First-principles data

Mo$_2$S$_2$SeTe (P3m1, No. 156) (+0.5% equibiaxial strain in (0001)) was studied in rVV10 (remark: without LO-TO splitting), where its maximum zone-center phonon frequency (no LO-TO splitting) equals 405 1/cm.

Within r2SCAN, Ge3Si2C (I-4m2) (remark: without LO-TO splitting) is found to have a maximum zone-center phonon frequency (no LO-TO splitting) of 551 1/cm.

GeSe$_4$Sn$_3$ (Pm, No. 6) (-1% equibiaxial strain in (001)) was studied in r2SCAN+rVV10, where its a-axis length equals 4.529 Å, its cell parameter along the b axis equals 4.003 Å, its lattice parameter c equals 11.44 Å, its calculated density equals 5.961 g cm⁻³, its mean NN distance equals 2.680 Å and its minimum distance from Sn to its nearest neighbors equals 2.734 Å.

Within SevenNet-l3i5 (machine-learned potential), O$_4$PtRu (Cmmm, No. 65) (under uniaxial strain of +1% in the [010] direction) is found to have a mean atomic volume of 11 A^3/atom.

Ni$_7$O$_{12}$Pb (R$\bar{3}$, No. 148) was studied in PBE+U, where its mean atomic volume equals 10 A^3/atom.

InNa$_5$S$_2$Se$_2$ (P2$_1$, No. 4) (under uniaxial strain of -1% in the [001] direction) was studied in PBEsol, where its a-axis length equals 6.829 Å, its cell parameter along the b axis equals 9.155 Å, its lattice parameter c equals 7.818 Å, its calculated density equals 3.070 g cm⁻³, its mean NN distance equals 2.656 Å and its minimum distance from Na to its nearest neighbors equals 2.706 Å.

Within MACE-MPA-0 (machine-learned potential), Na2TaNbO6 (R3) (+1% biaxial strain in the (0001) plane) is found to have a total energy per atom referenced to zero strain of 1.747 meV atom⁻¹ and an average of the two in-plane principal stresses (tension taken as positive) of 2.211 GPa.

Within PBE+D3(BJ), S$_4$SnV (P$\bar{3}$m1, No. 164) is found to have a net magnetization of 0.1 μB/atom.

Se (C2/m, No. 12) was studied in LDA, where its mean Fermi speed equals 5.979 10⁵ m/s.

Be2C (Fm-3m) was studied in TPSS, where its hole effective mass m$_h$* harmonically averaged over directions equals 0.314 m0.

GeN$_4$Si$_2$ (Pm, No. 6) (-2.4% equibiaxial strain in (001)) was studied in GFN1-xTB (tight binding), where its hole effective mass m$_h$* harmonically averaged over directions equals 2.380 m0, its total energy per atom referenced to zero strain equals 11.80 meV atom⁻¹ and its average of the two in-plane principal stresses (tension taken as positive) equals -6.788 GPa.

A15 AuZr$_3$ (Pm$\bar{3}$n, No. 223) was studied in LDA (VWN), where its density of states within about 0.2 eV of the Fermi energy equals 1.056 states/eV per atom.